Simulation summary

With r2SCAN+rVV10, we obtain for Cs2PbCd2S4 [C2/m] a mean Bader basin volume (Cs) of 37.3 Å³, a mean Bader basin volume (Pb) of 24.4 Å³, a mean Bader basin volume (Cd) of 19.3 Å³ and a mean Bader basin volume (S) of 31.9 Å³.